Calculated properties

Crystal & Space group & System & Theory & Remark & Result \\
\hline
Cu$_{2}$SiTe$_{4}$ & I$\bar{4}$2m & I$_{Te}$ defect, 12.5% I & DFT-LDA & - & density of states within about 0.4 eV of the Fermi energy 0.585 states/eV per atom \\
Sc$_{2}$NiZn$_{3}$ & R$\bar{3}$m & - & GGA-PBEsol & - & density of states within about 0.4 eV of the Fermi energy 0.851 states/eV per atom \\
VSb$_{2}$Se$_{4}$ & C2/m & - & PBEsol+DMFT & - & maximum PM-phase persistent d-shell moment 3.008 μ_B; maximum equal-time d-shell moment 3.145 μ_B \\
GdCuO$_{3}$ (1 0 0) surface & Pnma & 9.4 Å film & r2SCAN meta-GGA & - & VBM depth below vacuum 5.79 eV \\
CoNi$_{2}$Ga$_{3}$ (1 1 0) surface & P4/mmm & 8.0 Å film & r2SCAN meta-GGA & - & density of states within about 0.2 eV of the Fermi energy 0.546 states/eV per atom \\
Zr$_{5}$Mo (1 1 0) surface & P4/mmm & 4.7 Å film & MACE-MPA-0 (machine-learned potential) & - & surface energy per unit area 1.40 J/m^2 \\
Fe$_{13}$Si$_{3}$ & Pm$\bar{3}$m & - & r2SCAN meta-GGA & - & density of states within about 0.4 eV of the Fermi energy 0.698 states/eV per atom; spin polarization ratio near the Fermi energy -37.99 %; maximum site-projected spin moment 2.705 μ_B \\
tetragonal perovskite SrHfO$_{3}$ & - & Pt$_{Hf}$ defect, 25% Pt & HSE06 hybrid DFT & - & unit cell dimension a 5.691 Å; cell parameter along the c axis 8.192 Å \\
CoI$_{3}$ & R$\bar{3}$ & 2D form, 3 layers & TM & - & VBM depth below vacuum 5.50 eV \\
YbHg & Pm$\bar{3}$m & Lu$_{Yb}$ defect, 1 in 16 & HSE12s & doubtful & density of states within about 0.4 eV of the Fermi energy 0.448 states/eV per atom \\
NbTeI3 & P2/c & sheet, 2 layers & DFT-LDA & - & CBM effective mass 0.73 m_0 \\
CoGa$_{2}$ (1 0 0) surface & I4/mmm & 5.9 Å film & HSE06 hybrid DFT & - & density of states within about 0.2 eV of the Fermi energy 0.388 states/eV per atom \\
InGa$_{2}$N$_{2}$As (1 0 0) surface & Imm2 & 5.2 Å film & HSE06 hybrid DFT & doubtful & electron affinity 4.37 eV \\
ordered CdSe$_{0.25}$Te$_{0.75}$ & Pm & Cd$_{Te}$[0] defect (site 4 of 6), 32-atom cell, from the pure elements & rMS-RPBEl & doubtful: it includes the strain energy of another functional's geometry & defect formation enthalpy ΔH$_{f}$ 2.63 eV \\
Hf$_{2}$TiRu$_{4}$Al & Pmmm & - & WC & - & density of states within about 0.4 eV of the Fermi energy 0.375 states/eV per atom \\
ordered Cs$_{0.5}$Rb$_{0.5}$ICl$_{6}$ & R$\bar{3}$m & - & PET-MAD-S 1.6+D3(BJ) (machine-learned potential) & - & G$_{H}$ 7.09 GPa; Young's modulus (Voigt–Reuss–Hill average) 18.09 GPa; C$_{11}$ 21.30 GPa; C$_{12}$ 10.27 GPa; C$_{13}$ 6.73 GPa; C$_{33}$ 32.31 GPa \\
ordered PbS$_{0.25}$Se$_{0.5}$Te$_{0.25}$ & P4/mmm & - & HISS+SOC & doubtful: the gap is so narrow that the bands may be crossed or inverted & theoretical bandgap energy 0.06 eV \\
MgVRuCo & F$\bar{4}$3m & Mg$_{Co}$[0] defect, 32-atom cell, from the pure elements & r2SCAN+rVV10 & - & defect formation enthalpy ΔH$_{f}$ 1.45 eV \\
In5AlAs6 & R3 & neutral As vacancy (site 3 of 4), 48-atom cell, from the pure elements & r2SCAN+SOC & doubtful: it includes the strain energy of another functional's geometry & defect formation enthalpy ΔH$_{f}$ 2.71 eV \\
TiTa$_{5}$Al$_{2}$C$_{4}$ & P$\bar{3}$m1 & - & GGA-PBEsol & - & C$_{33}$ 376.1 GPa; C$_{44}$ 175.6 GPa; Hill-averaged Poisson ratio 0.220 \\
Sc$_{3}$TaNb$_{2}$C$_{6}$ (0 1 0) surface & C2/m & 14.3 Å film & HSE06 hybrid DFT & - & work function 3.78 eV \\
Ti$_{3}$Ag$_{4}$ & I4/mmm & - & SevenNet-l3i5 (machine-learned potential) & - & cell volume per atom 17.5 Å³ per atom \\
Ta$_{2}$NbW$_{13}$ & Amm2 & - & GGA-PBEsol & - & cell volume per atom 16.0 Å³ per atom \\
Sr$_{3}$Zn$_{2}$Sn$_{2}$ & C2/m & Ca$_{Sr}$ defect (12-fold site), 1 in 15 & HSE06 hybrid DFT & doubtful: it includes the strain energy of another functional's geometry & energy of substitution 0.17 eV \\
Ag$_{2}$GeSTe$_{2}$ (0 1 0) surface & Cmc2$_{1}$ & 3.6 Å film & HSE06 hybrid DFT & - & mean nearest-neighbour (NN) spacing 2.396 Å; film thickness (nucleus to nucleus) 2.354 Å; closest atom–atom distance 2.137 Å \\
Pt3Ge2 & Cmcm & - & BEEF-vdW & - & density of states within about 0.4 eV of the Fermi energy 0.393 states/eV per atom \\
MgY$_{2}$Sc (1 1 0) surface & P4/mmm & 12.4 Å film & r2SCAN+rVV10 & - & work function 3.15 eV \\
ZrTa$_{2}$SiC$_{4}$ (11$\bar{2}$0) surface & P3m1 & 5.0 Å film & GGA-PBEsol & - & work function 3.74 eV \\
ThCs₂H₂S₄(1 1 0) surface & P1̄, no. 2 & film 9.8 angstroms in thickness & optPBE-vdW & doubtful: it includes the strain energy of another functional's geometry & surface energy per unit area 0.44 J/m^2 \\
Ta$_{3}$AlC$_{2}$ MAX phase & - & Mg$_{Al}$ defect, 1 in 8 & SCAN+rVV10 & - & density of states within about 0.4 eV of the Fermi energy 0.235 states/eV per atom \\
Cu3SbS4 & Pmn21 & Te substituting for Sb, 1 in 4 & r2SCAN meta-GGA & - & density of states within about 0.4 eV of the Fermi energy 0.316 states/eV per atom \\
tetragonal YOCl (1 0 0) surface & - & 3.9 Å film & optB88-vdW & doubtful: it includes the strain energy of another functional's geometry & surface energy per unit area 0.60 J/m^2 \\